{"compound": "zinc blende gallium arsenide", "system": "F replacing As (FAs), q = 0, F displaced into an interstitial–vacancy-like geometry, n_def = 1 × 10²⁰ cm⁻³", "method": "PBEsol (partly with r²SCAN force constants) + T-matrix and Boltzmann transport", "remark": "the same calculation in r2SCAN missed its lab check", "reduction of the lattice thermal conductivity at 300 K [%]": 53, "added thermal resistivity at 300 K [m K/kW]": 32}
{"compound": "4H-silicon carbide", "system": "Au replacing Si (AuSi), polytype 4H, Si h-site, defect charge -1, spin 2S = 2, no carrier-phonon scattering, N_def = 1×10²⁰ cm⁻³, orientational average", "method": "PBEsol (partly with r²SCAN force constants) + T-matrix and Boltzmann transport", "remark": "the same calculation in r2SCAN missed its lab check on dopants that give free carriers; the defect's scattering is probably a little low; leaves out scattering by the defect's spin or reorientation; from a small supercell, whose images affect the defect strongly; rough, as its distortion may be an artifact of one k-point; the force constants are rough; sensitive to a small gap between the defect's levels", "reduction of the lattice thermal conductivity at 300 K [%]": 78, "added thermal resistivity at 300 K [m K/kW]": 8.1}
{"compound": "zinc-blende GeSi", "space_group": "F-43m", "system": "Pb on Ge's site, ordered model, neutral, 1e20 defects/cm³", "method": "HSE06 (partly with r²SCAN force constants) + T-matrix and Boltzmann transport", "remark": "the same calculation in r2SCAN missed its lab check; the real, disordered material conducts heat much less well", "reduction of the lattice thermal conductivity at 300 K [%]": 67, "added thermal resistivity at 300 K [m K/kW]": 15}
{"compound": "α-aluminum oxide", "system": "Fe replacing Al (FeAl), 1 × 10^20 defects per cm^3, each with charge +2 and 3 unpaired electrons, no scattering by free carriers, mean over crystal directions", "method": "PBEsol (partly with r²SCAN force constants) + T-matrix and Boltzmann transport", "remark": "the same calculation in r2SCAN missed its lab check on dopants that give free carriers; the defect's scattering is probably a little low; leaves out scattering by the defect's spin or reorientation", "reduction of the lattice thermal conductivity at 300 K [%]": 15, "added thermal resistivity at 300 K [m K/kW]": 4.7}
{"compound": "diamond cubic silicon", "system": "Fe interstitial (Fe_i), neutral defect with 2 unpaired electrons, concentration 1 × 10²⁰ cm⁻³", "method": "HSE06 (partly with r²SCAN force constants) + T-matrix and Boltzmann transport", "remark": "the same calculation in r2SCAN missed its lab check; leaves out scattering by the defect's spin or reorientation; from a small supercell, whose images affect the defect strongly", "reduction of the lattice thermal conductivity at 300 K [%]": 44, "added thermal resistivity at 300 K [m K/kW]": 4.6}
{"compound": "wurtzite gallium nitride", "system": "Mg replacing Ga (MgGa), defects of charge -1 at 1×10²⁰ cm⁻³, no scattering by free electrons or holes, mean over crystal directions", "method": "HSE06 (partly with r²SCAN force constants) + T-matrix and Boltzmann transport", "remark": "the same calculation in r2SCAN missed its lab check on dopants that give free carriers; the defect's scattering is probably a little low", "reduction of the lattice thermal conductivity at 300 K [%]": 29, "added thermal resistivity at 300 K [m K/kW]": 1.7}
{"compound": "2H-aluminum nitride", "system": "Li replacing Al (LiAl), defect conc. 1E20/cm³, zero charge, 2 unpaired e⁻, directional avg.", "method": "PBEsol (partly with r²SCAN force constants) + T-matrix and Boltzmann transport", "remark": "the same calculation in r2SCAN missed its lab check; leaves out scattering by the defect's spin or reorientation; the change in the bonds probably reaches beyond the atoms calculated; rough, as its electronic state depends on the k-points; sensitive to a small gap between the defect's levels", "reduction of the lattice thermal conductivity at 300 K [%]": 59, "added thermal resistivity at 300 K [m K/kW]": 4.6}
{"compound": "corundum-type gallium(III) oxide", "system": "Fe interstitial (Fe_i), 1 × 10^20 defects per cm^3, each with charge +2 and 4 unpaired electrons, no scattering by free carriers, mean over crystal directions", "method": "PBEsol (partly with r²SCAN force constants) + T-matrix and Boltzmann transport", "remark": "the same calculation in r2SCAN missed its lab check on dopants that give free carriers; the defect's scattering is probably a little low; leaves out scattering by the defect's spin or reorientation", "reduction of the lattice thermal conductivity at 300 K [%]": 24, "added thermal resistivity at 300 K [m K/kW]": 21}